Calculated properties

r2SCAN+rVV10 gives trigonal Ba3FeTa2O9 in P-3m1 (remark: doubtful: the run may have ended in a false, metastable or unconverged electronic or spin state) an electronic density of states near the Fermi level (within about 0.4 eV) of 0.171 states/eV per atom and a spin polarisation near the Fermi level of -99.91 %.
r²SCAN gives orthorhombic TeO2 in Fdd2 (remark: doubtful: it relaxed to a cell whose proportions differ from the given one's by over 8%) a harmonic mean of the directional hole effective masses of 1.680 m₀.
LDA+U predicts that RbH3Cu2S2O10 in C2/m (on the lattice of KH3Cu2S2O10) has a net magnetization of 0.1 μB per atom.
evGW@r2SCAN gives orthorhombic C4H11NO2S in Pmn21 a theoretical electronic band gap of 9.8 eV.
r²SCAN gives monoclinic Au2ZnSiS2Te2 in C2 (remark: doubtful: two programs disagree under PBEsol) a c of 5.198 angstrom.
r²SCAN predicts that tetragonal Ca5Bi2O2 in P4/mmm has a median photon energy of the optical transitions of 4.116 eV.
GGA-PBEsol gives ZrPo in P63/mmc (+1.5% uniaxial strain along [1-100]) (remark: without LO-TO splitting) a highest optical phonon frequency at Γ of 175 cm⁻¹.
HSEsol gives cubic Cs2TlCrF6 in Fm-3m a Hill-averaged shear modulus GH of 15.04 GPa, an E_VRH of 40.25 GPa, a c11 of 76.60 GPa, a c12 of 23.67 GPa, a c44 of 10.11 GPa and a largest on-site spin moment of 2.566 μ_B.
r²SCAN gives rhombohedral RbTmO2 in R-3m a theoretical electronic band gap of 0.8 eV.
MS1 predicts that monoclinic Sc5GaN6 in C2/m (+3% (001) biaxial strain, out-of-plane dimension fixed) has a harmonic mean of the directional hole effective masses of 0.427 m₀.
GGA-PBEsol predicts that GaAl2BN4 in P2/m has an atomic volume of 8 A^3/atom.
MACE-MPA-0 (machine-learned potential) predicts that cubic V2Pt6B in Fm-3m has a Hill-averaged shear modulus GH of 39.30 GPa, an E_VRH of 111.0 GPa, a c11 of 296.0 GPa, a c12 of 169.0 GPa, a c44 of 28.21 GPa and a polycrystalline Poisson's ratio ν (Hill average) of 0.412.
rVV10 predicts that monoclinic C4H10N4Se2 in P21/c has a CBM effective mass of 0.99 m₀.
r²SCAN predicts that monoclinic K2TlInSb2 in Cm has an E_f of -0.4 eV per atom.
M05-2X gives orthorhombic Ba2SnWS6 in Pmn21 a theoretical electronic band gap of 2.8 eV.
r²SCAN gives orthorhombic Ag2CdTiSSe3 in Amm2 an E_f of -0.6 eV per atom.
HSEsol predicts that tetragonal Rb2SrCdSb2 in P-4m2 has a theoretical direct gap Eg,dir of 1.088 eV.
rev-vdW-DF2 predicts that SiSeS in Pm (remark: doubtful: it relaxed to a cell whose proportions differ from the given one's by over 8%) has a ΔE relative to the Pbcm ordered structure (33% unlike pairs) of 2.953 meV atom⁻¹.
SevenNet-0 (machine-learned potential) predicts that trigonal CuGe4 in P3121 has a B0 of 70 GPa.
LDA+U+SOC predicts that orthorhombic Cr2N in Pbcn has a theoretical electronic band gap of 0.0 eV. Experiment gives Cr2N (P-31m) a band gap of 0 eV (metallic, no gap).
r²SCAN gives tetragonal HfZr4Zn5 in P4/mmm (under uniaxial strain of +0.8% in the [100] direction) a theoretical electronic band gap of 0.0 eV.
MACE-MPA-0 (machine-learned potential) gives tetragonal Sc3ZrPt2 in P4/mmm a B0 of 98 GPa.
HISS gives triclinic C9H11ClN2O in P-1 (under 0.5 GPa pressure) (remark: doubtful) a CBM effective mass of 4.41 m₀.
r²SCAN predicts that InGaAl5P7 in R3m (-1% biaxial strain in the (0001) plane) has a harmonic mean of the directional hole effective masses of 0.403 m₀, a strain energy per atom of 2.578 meV atom⁻¹ and an average in-plane normal stress (+ tensile, − compressive) of -1.974 GPa.
r2SCAN+D3(BJ) predicts that hexagonal WV2S4Se2 in P-6m2 (constrained to the WTa2S4Se2 lattice) has a mean nearest-neighbor separation of 2.444 angstrom and a mean V-site bond distance (CN = 6) of 2.400 angstrom.
GGA-PBEsol predicts that Sc5Au3 in P4/mmm has an electronic density of states near the Fermi level (within about 0.2 eV) of 1.439 states/eV per atom, a Hill-averaged shear modulus GH of 33.11 GPa, an E_VRH of 87.73 GPa, a c11 of 123.1 GPa, a c12 of 70.49 GPa and a c13 of 71.16 GPa.
r2SCAN+D3(BJ) predicts that tetragonal MgCu2F12 in P-4m2 (under 0.5 GPa pressure) has an a of 5.565 angstrom, a c of 6.037 angstrom, a ρ of 3.369 g/cm3, a mean nearest-neighbor separation of 1.807 angstrom, a shortest Cu–neighbor distance in the first coordination shell of 1.739 angstrom and a longest center-to-vertex distance in the Cu coordination polyhedron of 1.790 angstrom.
LDA gives trigonal MgCdZn2O4 in P3m1 an E_f of -1.8 eV per atom.
GGA-PBEsol predicts that orthorhombic Ti3TaC3 in Cmcm ((010)-plane biaxial strain: -1.6%) has a theoretical electronic band gap of 0.0 eV.
r2SCAN+D3(BJ) gives orthorhombic Nb2WVO8 in Cmmm (remark: not the ground state) an electronic density of states near the Fermi level (within about 0.4 eV) of 0.438 states/eV per atom, a spin polarisation near the Fermi level of 2.31 % and a largest on-site spin moment of 1.756 μ_B.
HSE gives hexagonal RuCo5 in P-62m (remark: doubtful: it includes the strain energy of another functional's geometry) an E_f of 0.2 eV per atom.
GGA-PBEsol predicts that orthorhombic Hf4Co2NiPt in Pmm2 has an electronic density of states near the Fermi level (within about 0.4 eV) of 0.703 states/eV per atom.